Calculated properties

formula, system, theory, remark, dissociation energy into adsorbed 2-atom and 2-atom clusters [eV]
Ru 4-atom cluster supported on TiN(111) with a complete O layer occupying the next layer of N sites, "most favorable adsorption geometry found, cluster unreacted with the surface", r²SCAN+rVV10, this method missed its lab check; rests on an intact structure that is metastable against reacting with the surface; an idealized termination, 3.47